Calculated properties

formula & symmetry & case & method & result \\
\hline
TaB2 & P6/mmm & one added atom of rhodium, kick-out configuration on an B site & r2SCAN & magnetic moment of Rh 0 μB; relaxation volume 24.2 Å³; shortest Rh-B distance 1.99 Å \\
Ti2N & P4_2/mnm & Rh_i center & r2SCAN & magnetic moment of Rh 0 μB; relaxation volume 14.3 Å³; shortest Rh-Ti distance 2.27 Å; shortest Rh-N distance 2.64 Å \\